* amorphous InGaZnO$_4$ with a low mass density of 5.53 g cm⁻³, 13 O atoms (those within 4 Å of the defect) at an O vacancy holding one H (charge -1; as H on metal; the missing O was bonded to 2 In and 1 Ga; nearest metals In at 1.9 Å, Ga at 1.9 Å, In at 2.1 Å, Zn at 3.9 Å and Zn at 3.9 Å): r2SCAN (remark: not checked against measurements; a learned potential made the glass; metals trap two of the electrons, and in HSE06 such forms are almost never as stable as charge +1; without the cell's charged background, about 0.2 eV higher per unit of positive charge) average initial-state O 1s core-level binding energy shift relative to the same atoms in the defect-free structure -0.17 eV
* amorphous indium gallium zinc oxide with an atomic ratio of In:Ga:Zn = 4:1:1, 10 O atoms (those within 4 Å of the defect) at interstitial H (charge -1; as H on metal; nearest metals Zn at 1.7 Å, In at 2.1 Å, Ga at 2.2 Å, In at 3.2 Å and In at 3.7 Å): r2SCAN (remark: not checked against measurements; a learned potential made the glass; usually not the lowest form at this charge; includes a lasting rearrangement of the glass; without the cell's charged background, about 0.2 eV higher per unit of positive charge) average initial-state O 1s core-level binding energy shift relative to the same atoms in the defect-free structure 0.11 eV
* amorphous In-Ga-Zn oxide (In:Ga:Zn = 3:1:2), 11 O atoms (those within 4 Å of the defect) at an O vacancy holding one H (charge +1; as H on metal; the missing O was bonded to 1 In, 1 Ga and 2 Zn; nearest metals Ga at 1.7 Å, In at 2.2 Å, Zn at 2.9 Å, Zn at 3.0 Å and Zn at 3.0 Å): r2SCAN (remark: not checked against measurements; a learned potential made the glass; includes a lasting rearrangement of the glass; without the cell's charged background, about 0.2 eV higher per unit of positive charge) average initial-state O 1s core-level binding energy shift relative to the same atoms in the defect-free structure 0.12 eV
* a-Al$_2$O$_3$ on a-InGaZn$_4$O$_7$, model's 2 O atoms bonded to one Al, one Ga and one Zn in the amorphous InGaZn4O7 in a stack: PBEsol on HSE06 geometries (remark: atoms' shifts narrowly missed their lab check; one small model of the interface) mean initial-state O 1s BE shift vs. the mean line inside the a-InGaZn$_4$O$_7$ -0.70 eV, minimum initial-state ΔBE(O 1s) vs. mean line in the a-InGaZn$_4$O$_7$ interior -1.14 eV, maximum initial-state O 1s XPS chemical shift, measured from the mean peak position inside the amorphous InGaZn$_4$O$_7$ -0.25 eV
* glassy Ga$_2$O$_3$, 19 O atoms (those within 4 Å of the defect) at an O vacancy holding one H (charge -1; as H on metal; the missing O was bonded to 4 Ga; nearest metals Ga at 1.2 Å, Ga at 1.5 Å, Ga at 3.2 Å, Ga at 3.4 Å and Ga at 3.4 Å): r2SCAN (remark: not checked against measurements; a learned potential made the glass; metals trap two of the electrons, and in HSE06 such forms are almost never as stable as charge +1; without the cell's charged background, about 0.2 eV higher per unit of positive charge) average initial-state O 1s core-level binding energy shift relative to the same atoms in the defect-free structure -0.07 eV
* amorphous In-Ga-Zn oxide (In:Ga:Zn = 4:2:3), 12 O atoms (those within 4 Å of the defect) at an O vacancy holding one H (charge +1; as H on metal; the missing O was bonded to 2 In and 1 Ga; nearest metals Ga at 1.7 Å, In at 2.2 Å, In at 2.3 Å, Zn at 2.7 Å and Zn at 3.5 Å): r2SCAN (remark: not checked against measurements; a learned potential made the glass; without the cell's charged background, about 0.2 eV higher per unit of positive charge) average initial-state O 1s core-level binding energy shift relative to the same atoms in the defect-free structure 0.12 eV
* amorphous In-Ga-Zn oxide (In:Ga:Zn = 3:1:1), 11 non-hydroxyl O atoms (those within 4 Å of the defect) at interstitial H (charge -1; as a hydroxyl; nearest metals Ga at 2.5 Å, In at 2.7 Å, In at 3.0 Å, In at 3.0 Å and In at 3.3 Å): r2SCAN (remark: not checked against measurements; a learned potential made the glass; it may ionize in a larger cell; metals trap two of the electrons, and in HSE06 such forms are almost never as stable as charge +1; includes a lasting rearrangement of the glass; without the cell's charged background, about 0.2 eV higher per unit of positive charge) average initial-state O 1s core-level binding energy shift relative to the same atoms in the defect-free structure -0.18 eV